First-principles data

With GGA-PBEsol, we obtain for SrPdPt2O6 (Cmmm) a density of states within about 0.4 eV of the Fermi energy of 0.198 states/eV per atom.

Calculations on Co2Ag2CuRu (C2/m) with SOGGA11 yield a density of states within about 0.4 eV of the Fermi energy of 1.038 states/eV per atom, a spin polarisation of the electronic states near the Fermi level of -35.91 % and a maximum spin magnetic moment on a single atom of 1.811 μB.

With WC, we obtain for NbVMo6 (P4/mmm) a density of states within about 0.4 eV of the Fermi energy of 0.561 states/eV per atom.

Calculations on a silver dopant on a palladium site (5-fold site) in LaPd2SbP (Cmme) (1 in 12) with r²SCAN yield a density of states within about 0.4 eV of the Fermi energy of 0.381 states/eV per atom.

With rVV10, we obtain for 1T-VS2 (P-3m1) a density of states within about 0.4 eV of the Fermi energy of 0.631 states/eV per atom, a spin polarisation of the electronic states near the Fermi level of 9.84 % and a maximum spin magnetic moment on a single atom of 0.561 μB.

Calculations on Re substituting for Mn in MnCo2Ge (Fm-3m) (1 in 8) with GGA-PBEsol yield a density of states within about 0.4 eV of the Fermi energy of 0.467 states/eV per atom, a net spin magnetization integrated over the cell of 40 μB and a maximum spin magnetic moment on a single atom of 3.070 μB.

With rev-vdW-DF2, we obtain for a bromine dopant on a sulfur site (site 1 of 2) in Sn4AsSeS2 (P2/m) (1 in 8) a density of states within about 0.4 eV of the Fermi energy of 0.323 states/eV per atom.

Calculations on neutral silicon on the nickel site in ScRuNiSi2 (I-4m2) (25-atom cell) with r2SCAN+rVV10 yield a density of states within about 0.4 eV of the Fermi energy of 0.464 states/eV per atom.

With r²SCAN, we obtain for a silver dopant on a palladium site (next to 8 Pd and 4 Te) in Pd5Au2Te (C2/m) (1 in 20) a density of states within about 0.4 eV of the Fermi energy of 0.543 states/eV per atom.

Calculations on Au substituting for Mg (4-fold site) in MgV2O4 (R3m) (1 in 4) with GGA-PBEsol yield a density of states within about 0.4 eV of the Fermi energy of 0.592 states/eV per atom, a spin polarisation of the electronic states near the Fermi level of 71.00 %, a net spin magnetization integrated over the cell of 14.99 μB and a maximum spin magnetic moment on a single atom of 1.637 μB.

With MS-B86bl, we obtain for a germanium dopant on an aluminum site (next to 2 Al, 8 Cu and 2 Ti) in TiNiCu4Al2 (Pmmm) (under +1% of biaxial strain in the (010) plane ({100} on the underlying tetragonal axes), 25% Ge) a density of states within about 0.4 eV of the Fermi energy of 0.547 states/eV per atom.

With HSE06, we obtain for palladium monotelluride (R-3m) a density of states within about 0.4 eV of the Fermi energy of 0.418 states/eV per atom.